Simulation summary

## CsRb3(SeH)2I2 in R3m
r²SCAN+rVV10 results
shear modulus: 5 GPa
Young's modulus: 14 GPa

## AlSiCN in R3m
DFT-r2SCAN results
shear modulus: 159 GPa
Young's modulus: 382 GPa

## CuZnGe3P5 in P1
r²SCAN+rVV10 results
shear modulus: 58 GPa
Young's modulus: 143 GPa

## SbOF in P2_1/c
r²SCAN+D4 results
shear modulus: 13 GPa
Young's modulus: 34 GPa